Calculated properties

Formula & Space group & Method & Remark & Theoretical E$_{gap}$ [eV] & experiment \\
\hline
AmClF$_2$ & Cmcm & r2SCAN & - & 0.5 & - \\
Rb$_3$PaNp$_2$S$_6$ & C2/m & HSE06 & - & 0.0 & - \\
RuAsP & P2/m & HSE06 & - & 0.7 & RuAsP (phase not stated): band gap 0.8 eV \\
SrLa$_2$Te$_4$ & Imma & r²SCAN+rVV10 & - & 1.2 & - \\
BaMgAl2Si & Imm2 & r2SCAN & - & 0.0 & - \\
KNaUF$_6$ & P$\bar{3}$ & HSE06 & - & 3.7 & - \\
CsHoCdTe$_3$ & Cmcm & HSE06 & 4f levels left out & 2.2 & - \\
fergusonite LuNbO$_4$ & C2/c & HSE06 & - & 5.2 & - \\